{"formula": "MgTiCu₄In₂", "sg": "P4/mmm", "xc": "r2SCAN", "modulus of the titanium nuclear quadrupole coupling e²Qq/h [MHz]": 6.30, "highest Ti NQR frequency [MHz]": 1.35, "electric field gradient Vzz at Cu [×10²¹ V/m²]": -1.03, "ηQ(Cu)": 0.25, "modulus of the copper nuclear quadrupole coupling e²Qq/h [MHz]": 5.47, "highest Cu NQR frequency [MHz]": 2.76}
{"formula": "Ca2Ag5Zn4", "sg": "Immm", "xc": "r2SCAN", "modulus of the zinc nuclear quadrupole coupling e²Qq/h [MHz]": 12.0, "highest Zn NQR frequency [MHz]": 3.59}